Q: What does r²SCAN give for AcLaO$_2$ (space group R$\bar{3}$m, No. 166)?
A: The shear modulus G is 59 GPa and the Young modulus is 144 GPa.

Task: estimate the r²SCAN result for AlBMn (space group Cmcm, No. 63).
Answer: shear modulus G 106 GPa and Young modulus 249 GPa

Q: What does r²SCAN give for CuLuMg (space group P$\bar{6}$2m, No. 189)?
A: The shear modulus G is 25 GPa and the Young modulus is 68 GPa.

Q: What does r²SCAN+rVV10 give for Cl$_{48}$GdLaPb$_7$Th$_7$ (space group P1, No. 1)?
A: The shear modulus G is 8 GPa and the Young modulus is 21 GPa.

Q: What does r²SCAN+rVV10 give for Ag$_2$Pt (space group C2/m, No. 12)?
A: The shear modulus G is 46 GPa and the Young modulus is 126 GPa.

Task: estimate the r²SCAN result for FeCo47Si23B (space group Pm).
Answer: shear modulus G 112 GPa and Young modulus 290 GPa

Task: estimate the r²SCAN result for LiLaYTaO6 (space group Pc).
Answer: shear modulus G 56 GPa and Young modulus 144 GPa

Q: What does r²SCAN+U+rVV10 give for Ba2Ti6O13 (space group C2/m)?
A: The shear modulus G is 71 GPa and the Young modulus is 183 GPa.

Q: What does r²SCAN give for LiCu2Al (space group Fm-3m)?
A: The shear modulus G is 49.5 GPa and the Young modulus is 127 GPa.

Task: estimate the r²SCAN result for SeTeW (space group Pnnm, No. 58).
Answer: shear modulus G 23 GPa and Young modulus 56 GPa

Task: estimate the r²SCAN result for HLuO$_2$ (space group Pnma, No. 62).
Answer: shear modulus G 48 GPa and Young modulus 124 GPa

Task: estimate the r²SCAN result for B20 AlPt (space group P2$_1$3, No. 198).
Answer: shear modulus G 83 GPa and Young modulus 219 GPa

Q: What does r²SCAN give for CaCu$_2$O$_4$ (space group P4$_2$/mmc, No. 131)?
A: The shear modulus G is 39 GPa and the Young modulus is 100 GPa.

Task: estimate the r²SCAN result for Au$_3$N$_4$Ti$_6$ (space group P$\bar{3}$1m, No. 162).
Answer: shear modulus G 74 GPa and Young modulus 198 GPa

Task: estimate the r²SCAN+rVV10 result for 3R-MoS2 (space group R3m).
Answer: shear modulus G 39 GPa and Young modulus 96 GPa
In experiments on MoS2 (phase not stated), the Young's modulus is 270 GPa (2D material).

Task: estimate the r²SCAN+rVV10 result for 2H-S$_2$V (space group P6$_3$/mmc, No. 194).
Answer: shear modulus G 29 GPa and Young modulus 73 GPa

Task: estimate the r²SCAN result for FeMg$_2$N$_6$Ti$_3$ (space group P2$_1$/m, No. 11).
Answer: shear modulus G 159 GPa and Young modulus 386 GPa

Task: estimate the r²SCAN result for MnN$_3$Th$_2$ (space group Immm, No. 71).
Answer: shear modulus G 111 GPa and Young modulus 281 GPa

Q: What does r²SCAN give for Pd$_3$S$_4$Y (space group Pm$\bar{3}$n, No. 223)?
A: The shear modulus G is 28 GPa and the Young modulus is 78 GPa.

Task: estimate the r²SCAN result for Ag8Al6RhHfF32 (space group P-1).
Answer: shear modulus G 23 GPa and Young modulus 59 GPa

Task: estimate the r²SCAN result for C$_2$Sn$_2$TaTi$_2$ (space group P$\bar{3}$m1, No. 164).
Answer: shear modulus G 77.8 GPa and Young modulus 196 GPa

Q: What does r²SCAN give for FeSbTi (space group Pnma, No. 62)?
A: The shear modulus G is 43 GPa and the Young modulus is 113 GPa.

Task: estimate the r²SCAN+rVV10 result for As$_2$Be$_2$Ca$_3$S$_2$ (space group R$\bar{3}$m, No. 166).
Answer: shear modulus G 50 GPa and Young modulus 121 GPa

Q: What does r²SCAN+rVV10 give for Se$_3$Y$_2$ (space group Pnma, No. 62)?
A: The shear modulus G is 39 GPa and the Young modulus is 100 GPa.